When the reaction CH3(g) + H* → CH4(g) (abstraction by a radical) at a surface N adatom on H-covered AlN(0001)-(2×2) surface with N adatoms (1.00 nm² cell) is calculated with transition-state theory on HSE06-D3(BJ)//r2SCAN+rVV10 (remark: r2SCAN+rVV10 missed its lab check on barriers; a higher saddle may lie on the way; the barrier may be largely the molecule's release from another site), the log₁₀ of the rate of crossing the barrier from the gas, per free site, in s⁻¹, at p = 1 Torr and T = 1100 °C is 2.3, the log₁₀ of the rate of crossing the barrier from the gas, per free site, in s⁻¹, at p = 1 Torr and T = 1350 °C is 2.7 and the log₁₀ of the rate of crossing the barrier from the gas, per free site, in s⁻¹, at p = 1 Torr and T = 1600 °C is 3.0.
When the etch reaction PdCl2(s) + N2H4(g) → PdCl2(N2H4)(g) of bulk PdCl2 [Pnnm] is calculated with r2SCAN+rVV10, the overall reaction energy per removed atom is 0.89 eV.
When the aqueous cleavage of the Ge-Si bond of GeH2F-SiH3 (a cluster model of SiGe) by water (3 further explicit waters, in pure water, an alternative to the lowest path found, associative path) is calculated with r2SCAN-D4/SMD//B3LYP-D4 (remark: this method missed its lab check; rough, as a constrained structure stands in for a saddle; ωB97M-V's barriers for Ge and SiGe are far above those from measured etch rates), the largest free energy barrier at 25 °C measured from the reactants or any preceding minimum is 153.9 kJ mol⁻¹.
We ran r2SCAN ΔSCF on an O atom (bonded to 3 Hf at 2.06 to 2.36 Å and 1 Ti at 2.26 Å; 3.9 Å from the defect's centre; 3.1 Å into the monoclinic HfO2(001) from the electrode's outer plane) at Cl on C's site (0.8 Å into the electrode from the electrode's outer plane) in a stack of Ti₃AlC(001)/m-HfO₂(001)/Ti₃AlC(001) stack (remark: atoms' shifts narrowly missed their lab check; one small model of the interface; includes a wider rearrangement of the stack; the stack's own moments are left out; the shift's zero is unsure by a few tenths of an eV) and found that its ΔE_B(O 1s) with respect to the mean E_B 3 to 5.5 Å from the metal in monoclinic HfO₂(001) without the defect is -0.15 eV.
When the gas-phase reaction Hf(CH3)2Cp2 + Si(OH)3(Si(OH)3) → Hf(Si(OH)3)(CH3)Cp2 + Si(OH)3(CH3) (second reactant: a molecular model of an oxygen vacancy, which is an Si-Si bond; surface modeled: silica) is calculated with r2SCAN-D4//ωB97X-D3(BJ) (remark: not checked against measurements), the ΔH_r(T = 298 K) is -39.0 kJ mol⁻¹.
When a single oxygen vacancy near the interface between (100)-oriented orthorhombic Hf₀.₅Zr₀.₅O₂ and the amorphous SiO₂ beneath it (1.9 Å into the amorphous SiO2 from interface 1) is calculated with HSE (remark: one site in one model; shallow levels aren't counted; the defect moves or rebonds away from this site; a nearby site is lower; a lower state of another sort isn't counted), the lowest-formation-energy charge state at the VBM of orthorhombic Hf₀.₅Zr₀.₅O₂ is 2 e and the stable charge state (E_F at CBM of orthorhombic Hf₀.₅Zr₀.₅O₂) is 0.00 e.
We ran LC-ωPBE-D3(BJ)/SMD//B3LYP-D4 on the aqueous-phase hydrolysis of the Ge-Si linkage by water in the GeH₂(SiH₃)-SiH₃ cluster representing SiGe (4 further explicit waters, in pure water, direct path with no adduct) (remark: this method missed its lab check; the change with temperature is unreliable; a structure keeps a stray imaginary mode; ωB97M-V's barriers for Ge and SiGe are far above those from measured etch rates) and found that its lg(k/s⁻¹) per bond from Eyring theory in pure H2O at 80 °C is -19.2 and its lg(k/s⁻¹) per bond from Eyring theory in pure H2O at 160 °C is -14.6.
We ran one-shot HSE06 on r2SCAN+rVV10 orbitals and geometries on a free-standing (011) film of 8 cation layers cut from polar orthorhombic (Pca21) Hf0.5Zr0.5O2 (polar axis c, Hf and Zr in alternate planes, bare) (remark: not checked against measurements; includes the effect of the field from its faces' net charge; it may have no barrier to the lower form; only metastable) and found that its slab energy in excess of the bulk crystal divided by the total area of both surfaces is 1.636 J/m^2 and its total energy relative to the bulk m-phase (P21/c) is 544.4 meV per cation.
We ran rev-vdW-DF2 on an ordered monolayer of the silanetriol C4H12O3Si (O-H* + R-Si(OH)3 → O-Si(OH)2R* + H2O, R = butyl) on hydroxylated monoclinic HfO2(-111), with 2.3 terminal OH and 2.3 bridging OH per nm² (2.29 molecules per nm², 1 per cell) (remark: the silanes aren't cross-linked; protons moved, so the layer isn't quite the equation's product; includes a rearrangement of the surface) and found that its number of gauche torsions along the tails, N_g is 0 per cell, its ⟨N_bonds⟩ (molecule–surface) is 2 per molecule, its length of the bond between the molecule's silicon atom and the surface oxygen atom is 1.64 angstrom and its length of the bond between the molecule's oxygen atom and the surface hafnium atom is 2.15 angstrom.
We ran RPBE on a single N adatom on bare CoSi2(111), ending in a Si-Co-Si trilayer (remark: the same calculation in r2SCAN+rVV10 missed its lab check on barriers) and found that its lowest-barrier direction's hop activation energy is 0.554 eV.
We ran rev-vdW-DF2 on the reaction Ni(iPr-amd)2* → Ni(CH3CH(CH3)NC(CH2)NCH(CH3)CH3)(iPr-amd)* + H* on Ni/Si-terminated NiSi(111) precovered with 3.9 I per nm² (1.54 nm² cell, iPr-amd: N,N'-diisopropylacetamidinate) (remark: this method missed its lab check on clean surfaces' barriers; the barrier may be too high, as the path starts above the reactants' lowest state; it binds differently on the clean surface) and found that its ΔE_TS relative to the clean surface (gas-phase reference for both) is 2.78 eV.
We ran ωB97M-V//ωB97X-D3(BJ) on the gas-phase silylation Ti(CH3)2Cp2 + SiH4 → Ti(SiH3)(CH3)2Cp + CpH (remark: not checked against measurements; part of the path wasn't followed, so the barrier may be higher) and found that its enthalpy of activation at 298 K (singlet pathway, from separated reactants) is 215.6 kJ mol⁻¹.